Relaxed structures from a DFT study of interstitial H at the (11-21) twin boundary in WC-type TaN

They can include metastable forms and reference structures, such as a clean host or a free molecule. Learned potentials proposed many of the starting structures, and made any amorphous part.

A periodic cell (HN88Ta88), relaxed in r2SCAN with the first 20 atoms held:
177
Lattice="5.0862 6.4738 0 -5.0862 6.4738 0 0 0 29.3503" pbc="T T T"
N 0 4.417 0
N -2.543 7.654 0
N 2.543 7.654 0
N 0 10.891 0
Ta 1.462 3.144 0.832
Ta -1.081 6.381 0.832
Ta 4.005 6.381 0.832
Ta 1.462 9.618 0.832
N -0.186 1.803 1.523
N -2.729 5.04 1.523
N 2.358 5.04 1.523
N -0.186 8.277 1.523
N 0.186 1.803 27.828
N -2.358 5.04 27.828
N 2.729 5.04 27.828
N 0.186 8.277 27.828
Ta -1.462 3.144 28.518
Ta -4.005 6.381 28.518
Ta 1.081 6.381 28.518
Ta -1.462 9.618 28.518
Ta -1.031 3.8 2.075
Ta -3.575 7.037 2.075
Ta 1.512 7.037 2.075
Ta -1.031 10.274 2.076
N -0.186 5.757 2.745
N -2.729 8.993 2.744
N 2.357 8.994 2.745
N -0.186 12.23 2.745
Ta 1.521 4.48 3.408
Ta -1.022 7.717 3.409
Ta 4.064 7.717 3.408
Ta 1.521 10.954 3.408
N -0.18 3.186 4.065
N -2.723 6.423 4.065
N 2.363 6.423 4.065
N -0.18 9.66 4.065
Ta -1.024 5.139 4.713
Ta -3.567 8.376 4.713
Ta 1.519 8.376 4.713
Ta -1.024 11.613 4.713
N -0.177 0.614 5.368
N -2.72 3.851 5.369
N 2.366 3.851 5.368
N -0.177 7.088 5.369
Ta -1.024 2.569 6.021
Ta -3.567 5.806 6.021
Ta 1.519 5.806 6.021
Ta -1.024 9.043 6.021
N -0.177 4.521 6.675
N -2.72 7.758 6.675
N 2.366 7.759 6.675
N -0.177 10.995 6.676
Ta 1.519 3.235 7.327
Ta -1.024 6.472 7.328
Ta 4.062 6.471 7.327
Ta 1.519 9.709 7.328
N -0.177 1.948 7.982
N -2.72 5.184 7.983
N 2.367 5.185 7.983
N -0.177 8.422 7.984
Ta -1.025 3.901 8.634
Ta -3.567 7.136 8.633
Ta 1.519 7.138 8.635
Ta -1.024 10.375 8.636
N -0.177 5.856 9.29
N -2.72 9.092 9.288
N 2.366 9.093 9.29
N -0.177 12.328 9.291
Ta -1.024 1.329 9.94
Ta -3.567 4.567 9.944
Ta 1.519 4.569 9.939
Ta -1.022 7.804 9.942
N -0.183 3.284 10.59
N -2.722 6.518 10.593
N 2.364 6.521 10.594
N -0.181 9.757 10.598
Ta 1.521 1.983 11.236
Ta -1.023 5.23 11.247
Ta 1.52 8.466 11.249
Ta 4.064 5.228 11.252
N -0.186 0.711 11.912
N 2.353 3.949 11.904
N -2.728 3.95 11.917
N -0.184 7.188 11.919
Ta -1.034 2.671 12.572
Ta -3.574 5.905 12.586
Ta 1.515 5.916 12.585
Ta -1.026 9.142 12.584
N -0.182 4.668 13.13
N -2.722 7.903 13.128
N 2.365 7.91 13.136
N -0.184 11.14 13.145
Ta 1.451 3.317 13.758
Ta -1.078 6.558 13.834
Ta 4.014 6.571 13.833
Ta 1.474 9.799 13.834
N -0.015 2.051 14.656
N -2.54 5.291 14.677
N 2.546 5.325 14.663
N 0.017 8.53 14.687
Ta -1.463 3.327 15.512
H 1.881 3.416 15.472
Ta -4.002 6.569 15.506
Ta 1.073 6.558 15.517
Ta -1.401 9.822 15.509
N 0.165 4.674 16.234
N -2.368 7.913 16.21
N 2.728 7.907 16.208
N 0.182 11.137 16.199
Ta 1.002 2.661 16.828
Ta -1.519 5.912 16.764
Ta 3.572 5.915 16.762
Ta 1.044 9.14 16.768
N 0.18 0.714 17.437
N -2.359 3.953 17.431
N 0.181 7.192 17.437
N 2.742 3.964 17.462
Ta -1.528 1.99 18.105
Ta -4.064 5.229 18.097
Ta 1.021 5.236 18.107
Ta -1.519 8.472 18.1
N 0.179 3.28 18.758
N -2.364 6.525 18.754
N 2.719 6.522 18.756
N 0.178 9.759 18.755
Ta 1.023 1.326 19.417
Ta -1.525 4.57 19.407
Ta 3.567 4.571 19.409
Ta 1.02 7.807 19.409
N 0.174 5.857 20.06
N -2.365 9.094 20.06
N 2.717 9.095 20.06
N 0.176 12.33 20.06
Ta 1.024 3.902 20.718
Ta -1.52 7.14 20.716
Ta 3.565 7.14 20.717
Ta 1.023 10.377 20.715
N 0.176 1.949 21.369
N -2.368 5.186 21.367
N 2.718 5.187 21.368
N 0.175 8.424 21.367
Ta -1.52 3.237 22.022
Ta -4.063 6.473 22.025
Ta 1.023 6.474 22.023
Ta -1.52 9.71 22.023
N 0.176 4.523 22.675
N -2.367 7.76 22.675
N 2.719 7.76 22.675
N 0.176 10.997 22.675
Ta 1.024 2.57 23.33
Ta -1.52 5.807 23.33
Ta 3.566 5.807 23.33
Ta 1.023 9.044 23.33
N 0.176 0.615 23.982
N -2.367 3.852 23.982
N 2.719 3.852 23.982
N 0.176 7.089 23.982
Ta 1.023 5.141 24.638
Ta -1.52 8.377 24.638
Ta 3.566 8.378 24.637
Ta 1.023 11.614 24.638
N 0.18 3.187 25.285
N -2.363 6.424 25.285
N 2.723 6.424 25.285
N 0.18 9.661 25.285
Ta -1.521 4.481 25.942
Ta -4.064 7.718 25.942
Ta 1.022 7.718 25.942
Ta -1.521 10.954 25.942
N 0.185 5.757 26.606
N -2.358 8.994 26.606
N 2.728 8.994 26.606
N 0.185 12.231 26.606
Ta 1.031 3.8 27.275
Ta -1.512 7.037 27.275
Ta 3.574 7.037 27.275
Ta 1.031 10.274 27.275

A periodic cell (HN88Ta88), relaxed in r2SCAN with the first 20 atoms held:
177
Lattice="5.0862 6.4738 0 -5.0862 6.4738 0 0 0 29.3503" pbc="T T T"
N 0 4.417 0
N -2.543 7.654 0
N 2.543 7.654 0
N 0 10.891 0
Ta 1.462 3.144 0.832
Ta -1.081 6.381 0.832
Ta 4.005 6.381 0.832
Ta 1.462 9.618 0.832
N -0.186 1.803 1.523
N -2.729 5.04 1.523
N 2.358 5.04 1.523
N -0.186 8.277 1.523
N 0.186 1.803 27.828
N -2.358 5.04 27.828
N 2.729 5.04 27.828
N 0.186 8.277 27.828
Ta -1.462 3.144 28.518
Ta -4.005 6.381 28.518
Ta 1.081 6.381 28.518
Ta -1.462 9.618 28.518
Ta -1.031 3.8 2.075
Ta -3.575 7.037 2.075
Ta 1.512 7.037 2.075
Ta -1.032 10.274 2.076
N -0.186 5.757 2.745
N -2.729 8.994 2.745
N 2.357 8.994 2.745
N -0.186 12.231 2.745
Ta 1.52 4.48 3.408
Ta -1.023 7.717 3.408
Ta 4.063 7.717 3.409
Ta 1.52 10.954 3.408
N -0.181 3.186 4.065
N -2.724 6.423 4.065
N 2.363 6.423 4.065
N -0.181 9.66 4.065
Ta -1.024 5.139 4.713
Ta -3.567 8.377 4.713
Ta 1.519 8.376 4.713
Ta -1.024 11.613 4.713
N -0.177 0.614 5.369
N -2.72 3.851 5.368
N 2.366 3.851 5.369
N -0.177 7.088 5.368
Ta -1.025 2.569 6.021
Ta -3.568 5.806 6.021
Ta 1.518 5.806 6.021
Ta -1.025 9.043 6.021
N -0.177 4.521 6.676
N -2.72 7.759 6.675
N 2.366 7.758 6.675
N -0.177 10.995 6.675
Ta 1.518 3.235 7.328
Ta -1.025 6.472 7.327
Ta 4.062 6.472 7.328
Ta 1.518 9.709 7.327
N -0.177 1.948 7.984
N -2.72 5.185 7.983
N 2.366 5.184 7.983
N -0.178 8.422 7.982
Ta -1.025 3.901 8.636
Ta -3.568 7.138 8.635
Ta 1.518 7.136 8.633
Ta -1.026 10.375 8.634
N -0.178 5.854 9.291
N -2.721 9.093 9.291
N 2.366 9.092 9.288
N -0.178 12.33 9.29
Ta -1.023 1.33 9.942
Ta -3.568 4.569 9.939
Ta 1.518 4.567 9.944
Ta -1.025 7.803 9.94
N -0.181 3.283 10.598
N -2.723 6.521 10.594
N 2.363 6.519 10.593
N -0.184 9.758 10.59
Ta 1.519 1.992 11.249
Ta 4.062 5.23 11.247
Ta 1.52 8.457 11.236
Ta -1.023 5.228 11.252
N -0.186 0.715 11.919
N -2.734 3.949 11.904
N 2.357 3.95 11.917
N -0.187 7.185 11.912
Ta -1.027 2.669 12.584
Ta -3.573 5.917 12.585
Ta 1.512 5.906 12.586
Ta -1.035 9.145 12.572
N -0.185 4.667 13.145
N -2.722 7.911 13.136
N 2.363 7.904 13.128
N -0.184 11.142 13.13
Ta 1.472 3.325 13.834
Ta -1.073 6.571 13.833
Ta 4.007 6.558 13.834
Ta 1.449 9.791 13.757
N 0.016 2.056 14.688
N -2.541 5.326 14.663
N 2.545 5.291 14.678
N -0.015 8.525 14.656
Ta -1.401 3.348 15.509
Ta -4.014 6.558 15.517
Ta 1.083 6.569 15.506
Ta -1.464 9.801 15.512
H 1.88 9.889 15.472
N 0.181 4.664 16.199
N -2.359 7.908 16.208
N 2.717 7.913 16.211
N 0.164 11.148 16.235
Ta 1.043 2.667 16.768
Ta -1.516 5.916 16.762
Ta 3.566 5.913 16.764
Ta 1.001 9.135 16.828
N 0.18 0.719 17.438
N 2.726 3.953 17.432
N 0.179 7.188 17.438
N -2.345 3.964 17.462
Ta -1.52 1.999 18.101
Ta -4.066 5.236 18.107
Ta 1.022 5.229 18.097
Ta -1.529 8.464 18.105
N 0.177 3.285 18.756
N -2.368 6.523 18.757
N 2.721 6.525 18.754
N 0.178 9.754 18.758
Ta 1.019 1.334 19.409
Ta -1.52 4.572 19.409
Ta 3.561 4.571 19.407
Ta 1.022 7.801 19.417
N 0.176 5.857 20.06
N -2.37 9.095 20.06
N 2.72 9.094 20.06
N 0.173 12.332 20.061
Ta 1.022 3.904 20.715
Ta -1.522 7.14 20.717
Ta 3.566 7.14 20.716
Ta 1.023 10.377 20.718
N 0.174 1.951 21.367
N -2.369 5.187 21.368
N 2.718 5.187 21.367
N 0.175 8.424 21.369
Ta -1.52 3.237 22.023
Ta -4.064 6.474 22.023
Ta 1.023 6.473 22.025
Ta -1.521 9.711 22.023
N 0.175 4.523 22.675
N -2.368 7.761 22.675
N 2.718 7.76 22.676
N 0.175 10.997 22.675
Ta 1.023 2.571 23.33
Ta -1.52 5.808 23.33
Ta 3.566 5.808 23.33
Ta 1.023 9.045 23.331
N 0.176 0.616 23.982
N -2.367 3.852 23.982
N 2.719 3.852 23.982
N 0.176 7.089 23.982
Ta 1.023 5.141 24.638
Ta -1.52 8.378 24.638
Ta 3.566 8.378 24.638
Ta 1.023 11.615 24.638
N 0.179 3.187 25.285
N -2.364 6.424 25.285
N 2.723 6.424 25.285
N 0.179 9.661 25.285
Ta -1.521 4.481 25.942
Ta -4.064 7.718 25.942
Ta 1.022 7.718 25.942
Ta -1.521 10.955 25.942
N 0.185 5.757 26.606
N -2.358 8.994 26.606
N 2.728 8.994 26.606
N 0.185 12.231 26.606
Ta 1.031 3.8 27.275
Ta -1.512 7.037 27.275
Ta 3.574 7.037 27.275
Ta 1.031 10.274 27.275

A periodic cell (HN88Ta88), relaxed in r2SCAN with the first 20 atoms held:
177
Lattice="5.0862 6.4738 0 -5.0862 6.4738 0 0 0 29.3503" pbc="T T T"
N 0 4.417 0
N -2.543 7.654 0
N 2.543 7.654 0
N 0 10.891 0
Ta 1.462 3.144 0.832
Ta -1.081 6.381 0.832
Ta 4.005 6.381 0.832
Ta 1.462 9.618 0.832
N -0.186 1.803 1.523
N -2.729 5.04 1.523
N 2.358 5.04 1.523
N -0.186 8.277 1.523
N 0.186 1.803 27.828
N -2.358 5.04 27.828
N 2.729 5.04 27.828
N 0.186 8.277 27.828
Ta -1.462 3.144 28.518
Ta -4.005 6.381 28.518
Ta 1.081 6.381 28.518
Ta -1.462 9.618 28.518
Ta -1.032 3.8 2.077
Ta -3.575 7.037 2.077
Ta 1.511 7.037 2.077
Ta -1.032 10.274 2.077
N -0.187 5.757 2.746
N -2.73 8.994 2.746
N 2.356 8.994 2.746
N -0.187 12.231 2.746
Ta 1.519 4.48 3.41
Ta -1.024 7.717 3.41
Ta 4.062 7.717 3.41
Ta 1.519 10.954 3.41
N -0.182 3.186 4.067
N -2.725 6.423 4.067
N 2.361 6.423 4.067
N -0.182 9.66 4.067
Ta -1.026 5.14 4.716
Ta -3.569 8.377 4.716
Ta 1.517 8.377 4.716
Ta -1.026 11.614 4.716
N -0.18 0.614 5.371
N -2.723 3.851 5.371
N 2.363 3.851 5.371
N -0.18 7.088 5.371
Ta -1.027 2.569 6.024
Ta -3.571 5.806 6.024
Ta 1.516 5.806 6.024
Ta -1.027 9.043 6.024
N -0.18 4.522 6.679
N -2.724 7.759 6.679
N 2.363 7.759 6.679
N -0.18 10.996 6.679
Ta 1.515 3.235 7.332
Ta -1.028 6.472 7.332
Ta 4.058 6.472 7.332
Ta 1.515 9.709 7.332
N -0.181 1.948 7.988
N -2.724 5.185 7.987
N 2.362 5.186 7.987
N -0.181 8.422 7.987
Ta -1.03 3.901 8.639
Ta -3.573 7.138 8.64
Ta 1.514 7.138 8.64
Ta -1.029 10.375 8.639
N -0.183 5.856 9.294
N -2.725 9.093 9.295
N 2.361 9.093 9.296
N -0.183 12.33 9.296
Ta -1.03 1.331 9.949
Ta -3.573 4.568 9.948
Ta 1.514 4.567 9.946
Ta -1.03 7.805 9.947
N -0.186 3.284 10.6
N -2.73 6.521 10.599
N 2.356 6.521 10.601
N -0.186 9.758 10.6
Ta 1.513 1.991 11.255
Ta -1.03 5.227 11.252
Ta 4.058 5.228 11.255
Ta 1.513 8.466 11.255
N -0.195 0.713 11.924
N -2.735 3.949 11.921
N 2.351 3.95 11.918
N -0.195 7.188 11.916
Ta -1.036 2.673 12.589
Ta -3.585 5.905 12.585
Ta 1.504 5.909 12.577
Ta -1.037 9.147 12.586
N -0.186 4.669 13.141
N -2.735 7.907 13.143
N 2.351 7.902 13.146
N -0.192 11.139 13.15
Ta 1.464 3.33 13.834
Ta -1.1 6.565 13.822
Ta 4.002 6.568 13.834
Ta 1.464 9.802 13.835
N 2.52 5.295 14.618
N 0.006 2.057 14.674
N -2.539 5.289 14.675
N 0.005 8.515 14.674
Ta 1.055 6.615 15.441
Ta -1.461 3.33 15.501
Ta -3.994 6.577 15.494
Ta -1.46 9.805 15.502
N 0.163 4.668 16.202
N -2.353 7.914 16.197
N 2.75 7.927 16.183
N 0.198 11.151 16.198
Ta 1.038 2.676 16.753
Ta -1.51 5.915 16.756
H 1.911 5.865 16.775
Ta 3.657 5.918 16.765
Ta 1.036 9.15 16.756
N 0.196 0.717 17.424
N 2.746 3.937 17.434
N -2.356 3.953 17.426
N 0.169 7.201 17.424
Ta -1.519 1.997 18.093
Ta -4.051 5.231 18.095
Ta 0.991 5.21 18.134
Ta -1.519 8.468 18.091
N -2.363 6.524 18.748
N 0.182 9.76 18.75
N 0.179 3.291 18.751
N 2.735 6.526 18.772
Ta 1.028 1.333 19.403
Ta -1.527 4.567 19.405
Ta 3.572 4.569 19.405
Ta 1.025 7.807 19.399
N 0.176 5.853 20.052
N -2.363 9.096 20.055
N 2.719 9.093 20.053
N 0.179 12.331 20.055
Ta 1.026 3.899 20.718
Ta -1.519 7.141 20.71
Ta 3.57 7.141 20.713
Ta 1.025 10.376 20.711
N 0.179 1.949 21.363
N -2.367 5.187 21.363
N 2.723 5.185 21.362
N 0.178 8.422 21.36
Ta -1.518 3.237 22.02
Ta -4.061 6.473 22.019
Ta 1.026 6.473 22.02
Ta -1.517 9.71 22.02
N 0.178 4.523 22.672
N -2.365 7.76 22.671
N 2.721 7.76 22.671
N 0.178 10.997 22.671
Ta 1.026 2.57 23.328
Ta -1.518 5.807 23.327
Ta 3.569 5.807 23.327
Ta 1.025 9.044 23.326
N 0.178 0.615 23.979
N -2.365 3.852 23.978
N 2.721 3.852 23.979
N 0.178 7.089 23.978
Ta 1.025 5.141 24.636
Ta -1.518 8.377 24.635
Ta 3.568 8.377 24.635
Ta 1.025 11.614 24.635
N 0.181 3.187 25.283
N -2.362 6.424 25.283
N 2.724 6.424 25.283
N 0.181 9.661 25.283
Ta -1.52 4.481 25.941
Ta -4.063 7.717 25.941
Ta 1.023 7.718 25.941
Ta -1.52 10.954 25.941
N 0.186 5.757 26.604
N -2.357 8.994 26.604
N 2.729 8.994 26.604
N 0.186 12.231 26.604
Ta 1.032 3.8 27.274
Ta -1.511 7.037 27.274
Ta 3.575 7.037 27.274
Ta 1.032 10.274 27.274

A periodic cell (HN88Ta88), relaxed in r2SCAN with the first 20 atoms held:
177
Lattice="5.0862 6.4738 0 -5.0862 6.4738 0 0 0 29.3503" pbc="T T T"
N 0 4.417 0
N -2.543 7.654 0
N 2.543 7.654 0
N 0 10.891 0
Ta 1.462 3.144 0.832
Ta -1.081 6.381 0.832
Ta 4.005 6.381 0.832
Ta 1.462 9.618 0.832
N -0.186 1.803 1.523
N -2.729 5.04 1.523
N 2.358 5.04 1.523
N -0.186 8.277 1.523
N 0.186 1.803 27.828
N -2.358 5.04 27.828
N 2.729 5.04 27.828
N 0.186 8.277 27.828
Ta -1.462 3.144 28.518
Ta -4.005 6.381 28.518
Ta 1.081 6.381 28.518
Ta -1.462 9.618 28.518
Ta -1.031 3.8 2.077
Ta -3.575 7.037 2.077
Ta 1.512 7.037 2.077
Ta -1.031 10.274 2.077
N -0.185 5.757 2.746
N -2.729 8.994 2.746
N 2.358 8.994 2.746
N -0.185 12.231 2.746
Ta 1.521 4.481 3.41
Ta -1.022 7.717 3.41
Ta 4.064 7.717 3.41
Ta 1.521 10.954 3.41
N -0.18 3.187 4.067
N -2.723 6.424 4.067
N 2.363 6.424 4.067
N -0.18 9.661 4.067
Ta -1.023 5.141 4.716
Ta -3.566 8.378 4.716
Ta 1.52 8.378 4.716
Ta -1.023 11.615 4.716
N -0.176 0.615 5.371
N -2.719 3.852 5.371
N 2.367 3.852 5.371
N -0.176 7.089 5.371
Ta -1.023 2.571 6.024
Ta -3.566 5.808 6.024
Ta 1.52 5.808 6.024
Ta -1.023 9.044 6.024
N -0.176 4.523 6.679
N -2.719 7.76 6.679
N 2.368 7.76 6.679
N -0.176 10.997 6.679
Ta 1.52 3.237 7.332
Ta -1.023 6.474 7.332
Ta 4.063 6.474 7.332
Ta 1.52 9.711 7.332
N -0.175 1.95 7.988
N -2.718 5.187 7.988
N 2.368 5.187 7.987
N -0.175 8.424 7.987
Ta -1.023 3.903 8.64
Ta -3.566 7.14 8.639
Ta 1.52 7.14 8.64
Ta -1.023 10.377 8.639
N -0.176 5.858 9.296
N -2.718 9.095 9.294
N 2.368 9.095 9.296
N -0.175 12.332 9.295
Ta -1.022 1.333 9.949
Ta -3.565 4.57 9.948
Ta 1.521 4.57 9.947
Ta -1.022 7.806 9.947
N -0.179 3.287 10.6
N -2.721 6.523 10.6
N 2.365 6.524 10.6
N -0.178 9.76 10.599
Ta 1.521 1.993 11.251
Ta -1.021 5.231 11.256
Ta 4.065 5.231 11.253
Ta 1.522 8.467 11.254
N -0.184 0.717 11.922
N -2.727 3.953 11.92
N 2.362 3.955 11.914
N -0.184 7.189 11.921
Ta -1.029 2.675 12.59
Ta -3.573 5.912 12.589
Ta 1.513 5.912 12.588
Ta -1.029 9.147 12.583
N -0.182 4.671 13.146
N -2.723 7.909 13.138
N 2.361 7.907 13.145
N -0.182 11.143 13.143
Ta 1.473 3.329 13.819
Ta -1.078 6.568 13.837
Ta 4.009 6.561 13.832
Ta 1.461 9.802 13.83
N 0.016 2.072 14.688
N -2.541 5.297 14.676
N 2.547 5.295 14.671
N 0.006 8.534 14.672
Ta -1.477 3.345 15.495
Ta -4.009 6.571 15.501
Ta 1.084 6.576 15.498
Ta -1.457 9.812 15.494
N 0.185 4.678 16.196
N -2.339 7.92 16.163
N 2.728 7.919 16.197
N 0.185 11.154 16.195
Ta 0.999 2.708 16.683
Ta -1.514 5.916 16.75
Ta 3.573 5.918 16.748
Ta 1.039 9.155 16.748
N 0.161 0.715 17.417
N -2.364 3.959 17.422
N 2.738 3.978 17.405
N 0.187 7.197 17.422
Ta -1.53 1.998 18.088
Ta -4.069 5.235 18.086
Ta 1.019 5.23 18.087
H -3.24 8.528 18.097
Ta -1.464 8.47 18.084
N 2.716 6.524 18.745
N 0.176 9.759 18.741
N 0.147 3.3 18.755
N -2.361 6.516 18.756
Ta 0.985 1.309 19.448
Ta -1.527 4.572 19.398
Ta 3.56 4.57 19.395
Ta 1.026 7.805 19.4
N 0.171 5.857 20.052
N -2.36 9.094 20.071
N 2.712 9.095 20.051
N 0.168 12.333 20.056
Ta 1.017 3.903 20.708
Ta -1.521 7.139 20.711
Ta 3.554 7.136 20.713
Ta 1.02 10.375 20.71
N 0.169 1.944 21.362
N -2.371 5.187 21.362
N 2.713 5.184 21.358
N 0.171 8.421 21.361
Ta -1.526 3.236 22.018
Ta -4.067 6.468 22.027
Ta 1.018 6.472 22.018
Ta -1.523 9.71 22.019
N 0.172 4.521 22.669
N -2.369 7.758 22.67
N 2.713 7.759 22.67
N 0.173 10.995 22.671
Ta 1.021 2.569 23.328
Ta -1.522 5.806 23.327
Ta 3.562 5.806 23.327
Ta 1.02 9.043 23.326
N 0.174 0.614 23.979
N -2.37 3.851 23.978
N 2.716 3.851 23.977
N 0.173 7.088 23.978
Ta 1.021 5.14 24.635
Ta -1.522 8.377 24.635
Ta 3.564 8.377 24.635
Ta 1.021 11.613 24.637
N 0.178 3.186 25.282
N -2.365 6.423 25.283
N 2.721 6.423 25.282
N 0.178 9.66 25.282
Ta -1.522 4.48 25.941
Ta -4.066 7.717 25.941
Ta 1.021 7.717 25.941
Ta -1.523 10.954 25.941
N 0.184 5.757 26.603
N -2.359 8.994 26.604
N 2.727 8.993 26.603
N 0.184 12.23 26.604
Ta 1.031 3.8 27.274
Ta -1.512 7.037 27.274
Ta 3.574 7.037 27.274
Ta 1.031 10.274 27.274

A periodic cell (HN88Ta88), relaxed in r2SCAN with the first 20 atoms held:
177
Lattice="5.0862 6.4738 0 -5.0862 6.4738 0 0 0 29.3503" pbc="T T T"
N 0 4.417 0
N -2.543 7.654 0
N 2.543 7.654 0
N 0 10.891 0
Ta 1.462 3.144 0.832
Ta -1.081 6.381 0.832
Ta 4.005 6.381 0.832
Ta 1.462 9.618 0.832
N -0.186 1.803 1.523
N -2.729 5.04 1.523
N 2.358 5.04 1.523
N -0.186 8.277 1.523
N 0.186 1.803 27.828
N -2.358 5.04 27.828
N 2.729 5.04 27.828
N 0.186 8.277 27.828
Ta -1.462 3.144 28.518
Ta -4.005 6.381 28.518
Ta 1.081 6.381 28.518
Ta -1.462 9.618 28.518
Ta -1.032 3.797 2.077
Ta -3.575 7.034 2.078
Ta 1.511 7.034 2.077
Ta -1.032 10.271 2.078
N -0.186 5.753 2.747
N -2.729 8.99 2.747
N 2.357 8.99 2.747
N -0.186 12.226 2.747
Ta 1.521 4.474 3.41
Ta -1.023 7.711 3.411
Ta 4.064 7.711 3.411
Ta 1.521 10.948 3.411
N -0.18 3.179 4.068
N -2.723 6.416 4.068
N 2.363 6.416 4.068
N -0.18 9.653 4.068
Ta -1.024 5.131 4.717
Ta -3.567 8.368 4.717
Ta 1.519 8.368 4.716
Ta -1.024 11.605 4.717
N -0.177 0.604 5.373
N -2.72 3.841 5.372
N 2.366 3.841 5.373
N -0.177 7.078 5.372
Ta -1.024 2.558 6.025
Ta -3.567 5.795 6.026
Ta 1.519 5.794 6.025
Ta -1.024 9.032 6.026
N -0.177 4.509 6.68
N -2.72 7.746 6.681
N 2.366 7.745 6.679
N -0.177 10.983 6.681
Ta 1.519 3.22 7.334
Ta -1.025 6.458 7.333
Ta 4.062 6.457 7.334
Ta 1.518 9.695 7.333
N -0.176 1.932 7.99
N -2.72 5.17 7.99
N 2.367 5.168 7.99
N -0.178 8.406 7.989
Ta -1.024 3.884 8.64
Ta -3.568 7.121 8.643
Ta 1.519 7.119 8.638
Ta -1.025 10.358 8.644
N -0.177 5.837 9.296
N -2.721 9.074 9.301
N 2.367 9.074 9.293
N -0.178 12.31 9.301
Ta -1.021 1.309 9.948
Ta -3.568 4.548 9.95
Ta 1.522 4.548 9.951
Ta -1.026 7.785 9.95
N -0.178 3.263 10.6
N -2.727 6.499 10.609
N 2.366 6.495 10.599
N -0.183 9.736 10.605
Ta 1.517 8.437 11.237
Ta 1.518 1.967 11.264
Ta -1.025 5.207 11.251
Ta 4.065 5.205 11.268
N -0.183 0.688 11.925
N -2.727 3.928 11.911
N 2.357 3.928 11.928
N -0.189 7.164 11.918
Ta -1.026 2.653 12.578
Ta -3.578 5.881 12.602
Ta 1.513 5.887 12.588
Ta -1.034 9.116 12.599
N -0.19 4.651 13.143
N 2.369 7.874 13.121
N -2.742 7.869 13.177
N -0.17 11.108 13.174
Ta 1.454 3.319 13.833
Ta -1.071 6.527 13.83
Ta 4.002 6.566 13.848
Ta 1.491 9.711 13.791
N -0.018 2.067 14.674
N -2.549 5.307 14.71
N 2.543 5.289 14.681
N -0.004 8.511 14.677
H 0.542 11.219 15.274
Ta -1.479 3.344 15.51
Ta 1.066 6.562 15.51
Ta -3.956 6.73 15.475
Ta -1.511 9.767 15.509
N 0.175 4.692 16.209
N -2.354 7.95 16.228
N 2.729 7.917 16.201
N 0.14 11.107 16.219
Ta 3.56 5.94 16.748
Ta 1.023 2.715 16.778
Ta -1.519 5.925 16.763
Ta 1.028 9.126 16.769
N 0.188 0.744 17.415
N -2.369 3.967 17.426
N 2.73 3.981 17.429
N 0.178 7.199 17.433
Ta -1.522 2.011 18.094
Ta -4.055 5.263 18.089
Ta 1.018 5.252 18.099
Ta -1.52 8.489 18.109
N -2.37 6.539 18.748
N 2.723 6.542 18.748
N 0.183 9.782 18.74
N 0.172 3.308 18.756
Ta 1.02 1.354 19.4
Ta -1.525 4.587 19.402
Ta 3.568 4.592 19.395
Ta 1.022 7.822 19.405
N 0.178 12.35 20.047
N 0.174 5.874 20.057
N -2.367 9.115 20.055
N 2.717 9.111 20.053
Ta 1.023 3.921 20.711
Ta -1.521 7.156 20.713
Ta 3.567 7.157 20.709
Ta 1.023 10.394 20.706
N 0.175 1.965 21.361
N -2.369 5.202 21.361
N 2.72 5.202 21.359
N 0.176 8.44 21.361
Ta -1.521 3.25 22.018
Ta -4.063 6.488 22.017
Ta 1.023 6.487 22.019
Ta -1.52 9.726 22.017
N 0.175 4.535 22.671
N -2.367 7.773 22.67
N 2.719 7.773 22.67
N 0.176 11.009 22.668
Ta 1.023 2.582 23.325
Ta -1.52 5.818 23.326
Ta 3.567 5.819 23.325
Ta 1.023 9.056 23.325
N 0.176 0.625 23.977
N -2.367 3.862 23.978
N 2.72 3.862 23.977
N 0.176 7.099 23.978
Ta 1.023 5.149 24.634
Ta -1.52 8.386 24.634
Ta 3.566 8.386 24.634
Ta 1.023 11.623 24.634
N 0.18 3.194 25.282
N -2.364 6.431 25.282
N 2.723 6.431 25.282
N 0.18 9.668 25.282
Ta -1.521 4.486 25.94
Ta -4.064 7.723 25.94
Ta 1.022 7.723 25.94
Ta -1.521 10.96 25.94
N 0.185 5.761 26.604
N -2.358 8.998 26.604
N 2.729 8.998 26.604
N 0.186 12.235 26.603
Ta 1.031 3.803 27.273
Ta -1.512 7.04 27.273
Ta 3.574 7.04 27.273
Ta 1.031 10.277 27.273
